DFT results

mTASK gives Sr2CoH5 (I4mm) a hole effective mass (harmonic mean over directions) of 1.630 m_0.
r2SCAN gives tetragonal PtZrGe2 (P4/nmm) (at a pressure of 2 GPa) a DOS near EF (about ±0.2 eV) of 0.461 states/eV per atom.